First-principles data

Cu₃AsS₄ (space group P-43m, no. 215), cobalt on the copper site, 1/12 substitution | r²SCAN | density of states within about 0.4 eV of the Fermi energy 0.312 states/eV per atom | electron spin polarization in an energy window around EF -2.17 % | largest local spin magnetic moment μ_spin 2.187 μ_B
Nb2W2STe7 (space group P3m1), Sb substituting for S, 1 in 4 | HISS | density of states within about 0.4 eV of the Fermi energy 0.378 states/eV per atom
Hf4S3Se3Te2 (space group P1), neutral Te-on-Se antisite (site 2 of 3), 24-atom cell | r²SCAN | density of states within about 0.4 eV of the Fermi energy 0.174 states/eV per atom
Mg2Ga (space group P-62m) | r2SCAN+rVV10 | density of states within about 0.4 eV of the Fermi energy 0.297 states/eV per atom
Y2Ni4GeAs3 (space group P-4m2), Co substituting for As (5-fold site), 16.7% Co | HSE03 | density of states within about 0.4 eV of the Fermi energy 0.360 states/eV per atom | electron spin polarization in an energy window around EF -6.00 % | net spin magnetization integrated over the cell 3.167 μ_B | largest local spin magnetic moment μ_spin 2.454 μ_B
Pt₂PdZn₄ (space group I4/mmm, no. 139), cadmium on the zinc site, 1/16 substitution | optPBE-vdW | density of states within about 0.4 eV of the Fermi energy 0.288 states/eV per atom
SrPt₂CuGa (space group I-4m2, no. 119), cadmium on the copper site, 1/5 substitution | r²SCAN | density of states within about 0.4 eV of the Fermi energy 0.402 states/eV per atom
Co6Ni4ZnSi19 (space group C2) | BEEF-vdW | density of states within about 0.4 eV of the Fermi energy 0.279 states/eV per atom
Mo3Ru2Ni (space group P-6m2) | MS-B86bl | density of states within about 0.4 eV of the Fermi energy 0.878 states/eV per atom
Ag₃Cl₄F₂ (space group Imm2, no. 44) | SCAN+rVV10 | density of states within about 0.4 eV of the Fermi energy 0.637 states/eV per atom
Ta2WMoN4 (space group P2/m), V substituting for Ta (site 2 of 2), 1 in 8 | HSE (remark: doubtful: the cells may differ in a second way, such as a distortion that only some of them made, so their differences needn't come from the stated change) | density of states within about 0.4 eV of the Fermi energy 0.308 states/eV per atom
RuSn₂ (space group I4/mcm, no. 140) | r2SCAN+rVV10 | density of states within about 0.4 eV of the Fermi energy 0.619 states/eV per atom
V3SiC (space group Pnma), neutral Si vacancy, 40-atom cell | r2SCAN+D3(BJ)-ATM | density of states within about 0.4 eV of the Fermi energy 0.621 states/eV per atom
Mg₅PdZn₂ (space group Fmmm, no. 69), neutral missing magnesium atom (6-fold site), periodic cell with 32 atoms | HISS | density of states within about 0.4 eV of the Fermi energy 0.284 states/eV per atom
MgZnGa₆ (space group P4/mmm, no. 123) | GGA-PBEsol | density of states within about 0.4 eV of the Fermi energy 0.365 states/eV per atom
CaRuCoSi2 (space group I-4m2), Ni substituting for Co, 1 in 5 | r2SCAN-L | density of states within about 0.4 eV of the Fermi energy 0.471 states/eV per atom
Pt₂Ni₂GeTi (space group P4mm, no. 99) | DFT-LDA (remark: doubtful: the average over energy may be far from the value at the Fermi level itself, and can even change the other way) | density of states within about 0.4 eV of the Fermi energy 0.458 states/eV per atom
Rh₂ZnGe (space group Fm-3m, no. 225) | OFR2 | density of states within about 0.4 eV of the Fermi energy 0.497 states/eV per atom
Nb₂MoRu (space group Fm-3m, no. 225), iron on the molybdenum site, 1/8 substitution | GGA-PBEsol | density of states within about 0.4 eV of the Fermi energy 0.585 states/eV per atom | electron spin polarization in an energy window around EF 4.70 % | net spin magnetization integrated over the cell 1.571 μ_B | largest local spin magnetic moment μ_spin 1.789 μ_B
AgCu₂Zn₃ (space group P4/mmm, no. 123), neutral silver on the zinc site (14-fold site), periodic cell with 24 atoms | rev-vdW-DF2 (remark: doubtful) | density of states within about 0.4 eV of the Fermi energy 0.243 states/eV per atom
Cu₅SnAs (space group P4/mmm, no. 123), lead on the arsenic site, 1/4 substitution | r²SCAN | density of states within about 0.4 eV of the Fermi energy 0.290 states/eV per atom
MoPt2Ag (space group P4/mmm), neutral Ag vacancy, 32-atom cell | r2SCAN+SOC | density of states within about 0.4 eV of the Fermi energy 0.587 states/eV per atom
TiIr₄Zn₂Ga (space group P4/mmm, no. 123), neutral missing gallium atom, periodic cell with 32 atoms | r2SCAN+SOC | density of states within about 0.4 eV of the Fermi energy 0.363 states/eV per atom
Al₈C₃N₄ (space group R-3m, no. 166), boron on the carbon site (6-fold site), 1/9 substitution | HSE | density of states within about 0.4 eV of the Fermi energy 0.058 states/eV per atom